Computed values

tetragonal ZrCoAl5 (P4/mmm, no. 123)
functional: PBEsol
volume per atom: 16 Å^3/atom

cubic MnFePtAl (F-43m, no. 216)
functional: r2SCAN+rVV10
remark: doubtful: the run may have ended in a false, metastable or unconverged electronic or spin state
volume per atom: 13 Å^3/atom

trigonal Hf3TiP4 (P3m1, no. 156), pressurized to 2.5 GPa
functional: HSE06
volume per atom: 17 Å^3/atom

orthorhombic CdZn2S2Se (C222, no. 21), biaxial ε∥ = +1.5%, (001) plane
functional: PET-MAD-S 1.6 (machine-learned potential)
volume per atom: 21 Å^3/atom